Calculated properties

WMoAl10 (P312) / r2SCAN / V/N 15 Å^3/atom
Si4GeSn3 (Cm), -2% uniaxial strain along [100] / r2SCAN / unit cell dimension a 8.173 angstrom / lattice parameter b 8.284 angstrom / c 5.963 angstrom / density ρ 4.451 g cm⁻³ / mean distance to the closest neighbouring atom 2.473 angstrom / minimum first-shell coordination distance d_min of Si 2.398 angstrom